Computed values

H interstitial near the nitrided SiO2/4H-SiC interface on the polar (0001) and (000-1) faces, 4.7 Å into the 4H-SiC from interface 2, the C face, (000-1), of 4H-SiC against nitrided SiO2, bonded to 1 C at charge +1, bonded to 4 Si at charge -1; hybrid DFT (HSE06) (remark: one site in one model; this method missed its lab check); isotropic H-1 hyperfine coupling of the atom with the most spin (charge state 0): 1051.1 MHz